{"formula": "rhombohedral cadmium mercury zinc sulfide CdHgZn2S4", "sg": "R3m", "case": "-4.5% [11-20] uniaxial strain", "xc": "Stillinger-Weber (force field)", "remark": "without LO-TO splitting", "top optical phonon [cm-1]": 457}